Computed values

cubic NbOs3 in Pm-3m, no. 221
functional: r2SCAN
ρ: 18.49 g/cm^3
energy above the convex hull of competing phases: 55 meV per atom
cohesive energy: 7.79 eV per atom
N(E_F): 0.98 per eV per atom

triclinic Hg(ClO2)Br in P1, no. 1
functional: r2SCAN
ρ: 4.82 g/cm^3
cohesive energy: 1.85 eV per atom

orthorhombic EuCuCl4 in Fddd, no. 70
functional: r²SCAN+rVV10
ρ: 4.02 g/cm^3
energy above the convex hull of competing phases: 25 meV per atom
cohesive energy: 3.83 eV per atom
N(E_F): 0.60 per eV per atom

LuOI in Cmcm
functional: r²SCAN+D4
ρ: 6.49 g/cm^3
energy above the convex hull of competing phases: 56 meV per atom

tetragonal LiBiSb2 in P4/nmm, no. 129
functional: r²SCAN+rVV10
ρ: 7.23 g/cm^3
cohesive energy: 2.59 eV per atom
N(E_F): 0.35 per eV per atom

rhombohedral Y2Rh3GeH2 in R-3m, no. 166
functional: r2SCAN
ρ: 8.13 g/cm^3
cohesive energy: 4.82 eV per atom
N(E_F): 0.483 per eV per atom

monoclinic AgCdI3 in Cc, no. 9
functional: PBEsol
ρ: 5.36 g/cm^3

trigonal MgAl2As2Se4 in P-3m1, no. 164
functional: optB86b-vdW
ρ: 4.09 g/cm^3
energy above the convex hull of competing phases: 52 meV per atom